Calculated properties

Fe5Co4Ni (space group Cmmm) by EAM (force field) (remark: without LO-TO splitting) → top optical phonon 317 cm⁻¹
Sr2HfTiO6 (space group P4/m), (001) biaxial strain, ε = -0.75% by MACE-MPA-0 (machine-learned potential) → energy relative to the unstrained cell 1.378 meV/atom, mean in-plane stress, positive in tension -2.268 GPa
ordered In0.5Ga0.5Sb (space group P3m1) by PBE → energy of formation -0.11 eV per atom
Al (space group Fm-3m), started as I4/mmm by PBE → calculated band gap 0.00 eV [expt.: band gap 0 eV (a metal, no gap)]
SrCu2O2 (space group I4_1/amd), biaxially strained by +3% in the (001) plane, cell otherwise fixed by PBE → mean in-plane stress, positive in tension 3.415 GPa
TaNbP2 (space group P-6) by r²SCAN → energy of formation -0.51 eV per atom
BaZrSi2O7 (space group Imma) by PBE → calculated smallest direct gap 2.089 eV
InGa4P5 (space group I-4m2) by r²SCAN → energy of formation -0.47 eV per atom
SnTiS4 (space group P-3m1) by PBE+D3(BJ) → lowest optical phonon at the zone centre (negative if imaginary) 32.13 cm⁻¹
B2 CoAl (space group Pm-3m), at 3 GPa by PET-OMAD-S (machine-learned potential) → volume 11.1 Å³ per atom
MnCo2 (space group Fd-3m) by PET-OMat-S (machine-learned potential) (remark: without LO-TO splitting) → top optical phonon 392 cm⁻¹
ZrRe2Mo (space group P2/m), under an applied pressure of 10 GPa by MACE-MPA-0 (machine-learned potential) → volume 15.9 Å³ per atom